Task: estimate the DFT (PBEsol) result for orthorhombic Co2FePt (Pmmm, No. 47).
Answer: lowest Γ-point phonon frequency excluding acoustic modes (imaginary reported as negative) 119.2 cm^-1

Task: estimate the DFT (r2SCAN) result for monoclinic Al4As3GaSb2 (Cm, No. 8).
Answer: computed width of the largest electronic gap close to EF 0.429 eV and computed energy gap between occupied and unoccupied states 0.429 eV